Compound  Case  Functional  Remark  Arrhenius activation energy of molecular desorption at 250 °C [eV]  lg(k_des/s⁻¹), molecular desorption, T = 150 °C  lg(k_des/s⁻¹), molecular desorption, T = 250 °C  lg(k_des/s⁻¹), molecular desorption, T = 350 °C
amorphous SiO2 with 4.1 OH/nm²  bis(cyclopentadienyl)ruthenium adsorbed on a full inhibitor layer of butylphosphonic acid (bound by BuPO3H2 + OH* → PC4H10O3* + H2O; 3.4 per nm²), less one molecule per cell,, lateral cell area: 1.45 nm²  transition-state theory on optB88-vdW//r2SCAN+rVV10  not checked against measurements; one patch of a glass that a learned potential made; the slab has a lower form; with estimated vibrations  1.15  2.5  5.2  7.0